Simulation summary

At the ωB97M-V//ωB97X-D3(BJ) level, the gas-phase reaction CH3CH2OH + cyclo[CH2SiH2CH2SiH2] → CH3CH2OSiH2CH2SiH2CH3 (second reactant: a molecular model of a carbosilane ring of two Si; surface modeled: a low-k organosilicate) (remark: not checked against measurements) shows an enthalpy of reaction at 298 K of -180.6 kJ/mol, a ΔGr at 1 bar and 100 °C of -128.2 kJ/mol, a ΔGr at 1 bar and 200 °C of -112.7 kJ/mol, a ΔGr at 1 bar and 300 °C of -97.1 kJ/mol and a ΔGr at 1 bar and 400 °C of -81.5 kJ/mol.

According to r²SCAN with HSE06 band edges, the Ni interstitial in FeSi-type RuSi in No. 198 (in the growth that favours it most, with chemical potentials relative to the elements of -0.26 eV for Ni) (remark: an unsure finite-size correction; a lower state may be missing; not checked against measurements) has an energy of formation for net charge 0 with the electron chemical potential at the VBM of 3.03 eV and a formation energy with the Fermi level at midgap of 3.03 eV.

At the ωB97M-V/SMD//B3LYP-D4 with no outer waters level, the aqueous conversion of [Sn(OH)2(H2O)] (distorted trigonal pyramidal, singlet) to [Sn(OH)2] (bent, singlet) (balanced by liquid water) (remark: not checked against measurements) shows a standard Gibbs energy change (ΔG°, 25 °C) of 12.7 kJ/mol.

At the TASK on r²SCAN geometries level, P-4m2 Si₃Ge doped with 1.5×10²¹ cm⁻³ Bi (4.17% of the Si sites) (ordered alloy, periodic array of neutral dopants, site beside 2 Si and 2 Ge, at the undoped r2SCAN lattice, site symmetry mm2, no spin-orbit coupling) (remark: not checked against measurements; another form is close in energy, and other methods may prefer it) shows a band velocity at EF normalised to the undoped value after correction for band folding by the dopant array of 0.96, an unfolded spectral weight at the Fermi level of 83 %, a Bi character of the band at the Fermi surface of 9.7 % and a projected weight of the undoped band on the atom to be replaced, at the Fermi surface of 3.0 %.

At the binary-encounter-Bethe (BEB) theory on Hartree-Fock orbitals with an ωB97M-V threshold level, gaseous SiMe3(iPr) (name: isopropyltrimethylsilane) (remark: not checked against measurements) shows a maximum total electron ionization cross section σ_max of 20.1 Å² and an electron energy E_max at peak ionization cross section of 72 eV.

According to rev-vdW-DF2, adsorbed C₂H₂ on β-phase Mo₂N(001) with a mixed Mo–N termination has a minimum bond length from adsorbed-species carbon to surface molybdenum of 2.10 angstrom, an intramolecular C–H bond length of the adsorbed species of 1.11 angstrom and a C–C bond distance in the adsorbate of 1.42 angstrom.

At the PBEsol ΔSCF on r²SCAN+rVV10 geometries level, a Cl atom (bonded to 3 Ru of the surface) of reacted WOCl4 (split into Cl3OW (on Ru) and Cl (on Ru)) on adsorbate-free Ru (0001) facet (coverage 0.99 per nm²) (remark: its lab check passed, but had no case like this; other products may be lower) shows a Cl 2p3/2 core-level binding energy relative to EF (calibrated against one experimental peak) of 198.99 eV.

According to rev-vdW-DF2//r²SCAN+rVV10, HfCl4 adsorbed on a full inhibitor layer of acetylacetone (enol) (bound by Hacac → C5H7O2* + H*; 2.6 per nm²), less one molecule per cell, on bare TiSi₂ (C54) (001) (1.57 nm² cell) (remark: not checked against measurements; the slab has a lower form) has a molecular adsorption energy, E(surface + molecule) − E(surface) − E(molecule) of -2.80 eV.

According to RPBE//r²SCAN+rVV10, the etch step *NbCl2 + *Cl → NbCl3(g) (the Nb is an adatom, and takes Cl from the terrace) on Cl-covered Nb(110) (4.9 Cl atoms per nm² on the terrace) (1.23 nm² cell) (remark: not checked against measurements; the open-shell product is less sure; the saddle may be that of another motion) has an overall activation barrier including product desorption (maximum energy increase from any state to a subsequent one) of 2.85 eV.

According to DD-RSH-CAM, interstitial Pt in h-BN in P63/mmc (remark: a lower state may be missing; spin-orbit coupling matters here, and is left out; less sure for a partly filled d or f shell; this method missed its lab check) has an ε(2+/1+) − Ev of 0.87 eV, an Ec − ε(2+/1+) of 5.86 eV, an ε(1+/0) − Ev of 2.10 eV, a donor ionization energy (1+/0) of 4.63 eV, an ε(0/2-) − Ev of 5.36 eV and an Ec − ε(0/2-) of 1.37 eV.

At the r²SCAN+rVV10 level, Hf₀.₅Zr₀.₅O₂ in the tetragonal P42/nmc structure with Lu replacing 6.25% of the cations, charge-balanced by vacancies on 1.56% of the O sites (stress-free, one quasi-random Hf15Zr15Lu2O63 cell) shows a Q_Bader(Lu), mean of 2.24 e, a Q_Bader(Hf), mean of 2.73 e, a Q_Bader(Zr), mean of 2.70 e and a Q_Bader(O), mean of -1.36 e.

At the RPBE ΔSCF on r²SCAN+rVV10 geometries level, an O atom (bonded to C, and to W of the surface) of intact adsorbed Mo(CO)6 on adsorbate-free W (110) facet (coverage 0.88 per nm²) (remark: not checked against measurements; at best metastable, as a reacted form is lower) shows a core-level shift (CLS) of O 1s, after addition of the surface's pre-adsorption work function, with respect to O bound to C in the free hexacarbonylmolybdenum(0) molecule of -4.23 eV.

At the rev-vdW-DF2 level, SiI₃(a) → SiI₂(a) + I(a) on the Si-terminated (112) face of the tetragonal polymorph of MoSi₂ (remark: this method missed its lab check) shows a forward activation barrier from the adsorbed reactant of 0.25 eV.

According to rev-vdW-DF2, NH₂NH* on Br-precovered Mo(110), 3.6 Br nm⁻² (1.12 nm² cell) has a sum of net atomic Bader charges over the adsorbate of -0.48 e, a work-function difference between the surface with and without the adsorbate of -0.51 eV and a highest adsorbate normal-mode frequency (harmonic approximation) of 3336 cm⁻¹.

According to r²SCAN-D4//ωB97X-D3(BJ), the gas-phase reaction Si(CH3)3(OCH3) + Si(OCH3)(OSiH3)3 → Si(CH3)3(OSi(OSiH3)3) + CH3OCH3 (second reactant: a molecular model of a methoxy group; surface modeled: silica) (remark: not checked against measurements) has an enthalpy of reaction at 298 K of -43.2 kJ/mol.

At the r2SCAN level, an O atom (bonded to 1 In, 1 Ga and 2 Zn at 1.97 to 2.16 Å) in amorphous InGaZnO4 (defect-free, quenched sample 2) (remark: such values missed their lab check; a learned potential made the glass) shows a NQCC C_Q for ¹⁷O of 2.57 MHz and an asymmetry parameter of the nuclear quadrupole interaction of 0.24.